compound  symmetry  theory  result
orthorhombic Zr₃S₄  Cmmm  r²SCAN  Zr 4d projected DOS at the Fermi level (states/eV per Zr atom) 0.92; S 3p projected DOS at the Fermi level (states/eV per S atom) 0.096
La6CuIn5  Cmmm  r²SCAN  V_zz(Cu) 0.28 ×10²¹ V/m²; quadrupole asymmetry parameter for copper 0.29; magnitude of e²qQ/h at the Cu site 1.47 MHz; highest-frequency Cu NQR line 0.745 MHz
tetragonal BaCuBr₄  I-4m2  HSE  calculated band gap 2.13 eV
Sr2GeO4  P21/c  r²SCAN shifted to the HSE06 gap  RI (long-wavelength limit) 1.77; electronic part of the relative permittivity (ε_el) 3.12; real refractive index (589 nm) 1.79; optical birefringence (λ → ∞) 0.027; double refraction for 589 nm light 0.028; Abbe value 51
PrRh2Sn4  Pnma  r²SCAN  Drude plasma energy ħΩ_p 2.81 eV; rms electron group velocity at E_F 4.53 ×10⁵ m/s; ρ·λ 31.1 ×10⁻¹⁶ Ω m²; smallest intraband plasma frequency 1.44 eV; maximum plasma frequency 4.10 eV; resistivity scaling figure of merit ρλ for the best axis 15.7 ×10⁻¹⁶ Ω m²
monoclinic ScMn₇Fe₅  Cm  r²SCAN  D(E_F) 0.59 per eV per atom
monoclinic Ca₃AgSn₃  C2/m  r²SCAN  NN Ag–Sn separation 2.77 Å; smallest tin–tin separation d_min 2.86 Å; NN Ca–Sn separation 3.24 Å; NN Ca–Ag separation 3.29 Å
monoclinic Na₂MgSnSe₄  C2  r²SCAN+rVV10  NN Sn–Se separation 2.53 Å; NN Mg–Se separation 2.56 Å; NN Na–Se separation 2.85 Å
orthorhombic VPd₂Au  Cmcm  r²SCAN  V 3d projected DOS at the Fermi level (states/eV per V atom) 1.65; Pd 4d projected DOS at the Fermi level (states/eV per Pd atom) 0.32; Au 5d projected DOS at the Fermi level (states/eV per Au atom) 0.13
NaFe2Mo3O12  P-1  r²SCAN+U  electron m* at 3° relative to the a axis 3.6 m0; effective electron mass at 10° to the b* axis 40 m0
MgIr2Ga2  P4/mbm  r²SCAN  volume per atom 15.3 Å3/atom
tetragonal SrLaVO₄  I4mm  r²SCAN+U  elastic constant C11 296 GPa; elastic constant C12 73.2 GPa; elastic constant C13 89.6 GPa; elastic constant C33 284 GPa; elastic constant C44 70.4 GPa; elastic constant C66 79.4 GPa
GaBr3  P21/c  HSE  calculated band gap 4.45 eV
trigonal Zr₂O  P-31m  r²SCAN  V_zz(Zr) 2.29 ×10²¹ V/m²; quadrupole asymmetry parameter for zirconium 0.20; magnitude of e²qQ/h at the Zr site 9.74 MHz; highest-frequency Zr NQR line 2.90 MHz
Tl4Se2S  Cmcm  r²SCAN+rVV10  real part of the relative permittivity at 633 nm 8.6; imaginary part of the relative permittivity at 633 nm 7.7
tetragonal Co₂NiZnN  P4/mmm  r²SCAN  interband imaginary permittivity ε″ at 0.5 eV 37; interband imaginary permittivity ε″ at 0.75 eV 32; interband imaginary permittivity ε″ at 1 eV 20; interband imaginary permittivity ε″ at 1.25 eV 18; interband imaginary permittivity ε″ at 1.5 eV 17; interband imaginary permittivity ε″ at 2 eV 19